Compound & Space group & System & Theory & Remark & Substitutional energy [eV] \\
\hline
cubic Y4Se3S & Pm-3m, No. 221 & substitutional Ti impurity at the Y site (Ti_{Y}) (next to 6 Se), substitution level 1/16 & MS1 & doubtful: it includes the strain energy of another functional's geometry & 1.97 \\